Computed values

compound; case; theory; result
an intermediate of the gas-phase protolysis Ti(CH3)2Cp2 + HI → Ti(CH3)2CpI + CpH; singlet, whose only reacting bonds are the old Ti-C and the new H-C; ωB97X-D3(BJ); "Ti-C bond length (bond that breaks during the reaction) 2.45 Å; Mayer bond order (MBO) of the Ti–C bond cleaved during the reaction 1.26; H-I bond length (bond that breaks during the reaction) 2.30 Å; Mayer bond order (MBO) of the H–I bond cleaved during the reaction 0.35; Ti–I separation for the bond created by the reaction 4.25 Å; titanium-iodine bond order from Mayer analysis for the bond that the reaction forms 0.10"
the transition state of the gas-phase ligand exchange Ti(CH3)2Cp2 + AlH3 → TiH(CH3)2Cp + AlH2Cp; singlet path, step 2 of 2; ωB97X-D3(BJ); "Ti-C bond length (bond that breaks during the reaction) 2.58 Å; Mayer bond order (MBO) of the Ti–C bond cleaved during the reaction 0.57; Al-H bond length (bond that breaks during the reaction) 1.63 Å; Mayer bond order (MBO) of the Al–H bond cleaved during the reaction 0.52; Ti–H separation for the bond created by the reaction 1.85 Å; titanium-hydrogen bond order from Mayer analysis for the bond that the reaction forms 0.42"